Computed values

| crystal | system | method | remark | result |
|---|---|---|---|---|
| 12.7° [110] asymmetric tilt grain boundary (-6 6 7)/(-7 7 5) in fcc Cu | - | r2SCAN meta-GGA | not checked against measurements; a lower structure may exist; may depend on the cell's size | excess energy of the grain boundary per unit area 0.61 J/m2 |
| amorphous SiO2 slab with an areal density of 4.1 OH per nm² | etch step (*O)SiF3 + CF2(g) → SiF3-CF2-*O (CF2 inserting into the Si-O back bond; once the site has reacted with 2 HF), Si site, starting bonds (Å): F 1.56, F 1.57, F 1.57, O 1.60, cell 1.45 nm² | r2SCAN+rVV10 | one patch of a glass that a learned potential made; one site of one small amorphous model; the surface is metastable, as it has a lower form | zero-point correction to the activation barrier from the adsorbed state 0.03 eV; zero-point energy correction to the transition-state energy, relative to the separated reactants 0.06 eV; zero-point vibrational energy correction to the adsorption energy before reaction 0.04 eV; difference in zero-point vibrational energy between the product and the separated reactants 0.10 eV |